{"compound": "W2HfSnTe8 (tungsten hafnium tin telluride)", "space_group": "C2/m", "method": "DFT (PBE)", "V/N [Å^3/atom]": 30.6}
{"compound": "Zn3InAlO6 (zinc indium aluminum oxide)", "space_group": "R3m", "system": "-3.6% [1-100] uniaxial strain", "method": "PET-OMat-S (machine-learned potential)", "V/N [Å^3/atom]": 11.8}
{"compound": "ordered Ga0.75Al0.25As", "space_group": "Cc", "method": "PET-OMat-S (machine-learned potential)", "V/N [Å^3/atom]": 23.7}
{"compound": "nickel disilicide (NiSi2)", "space_group": "Fm-3m", "system": "at 4 GPa", "method": "DFT (PBE)", "remark": "without LO-TO splitting", "highest optical phonon frequency at Γ [cm^-1]": 330}